{"compound": "amorphous InGaZnO4 of low density (5.24 g/cm³)", "system": "Ga atom (bonded to 5 O; 3.89 Å from the defect) at an O vacancy (charge 0; the missing O was bonded to 2 In and 2 Zn; nearest metals In at 1.7 Å, Zn at 1.9 Å, In at 2.1 Å, Zn at 2.1 Å and Ga at 3.4 Å)", "method": "HSE06 on r²SCAN geometries", "remark": "such values missed their lab check; a learned potential made the glass", "nuclear quadrupole coupling constant C_Q of ⁷¹Ga [MHz]": -17.0}
{"compound": "amorphous-phase Ga2O3", "system": "Ga atom (bonded to 4 O at 1.81 to 1.89 Å), defect-free, quenched sample 1", "method": "LAK on r²SCAN geometries", "remark": "such values missed their lab check; a learned potential made the glass", "nuclear quadrupole coupling constant C_Q of ⁷¹Ga [MHz]": 19.3}